First-principles data

| Compound | System | Method | Spin density integrated over the atom's Voronoi cell [electrons] |
|---|---|---|---|
| m-hafnium oxide | Tc dopant on a Hf site, charge 0, spin 3/2, about C1 symmetry, nucleus: Hf with 7 O at 2.05 to 2.27 Å, 3.35 Å from the atom with the most spin | PBEsol on HSE06 geometries | 0.010 |